Within r²SCAN, K₂U₂O₇ (space group P2₁/c, No. 14) is found to have a specific capacity Q at full Li insertion of 79 mAh/g.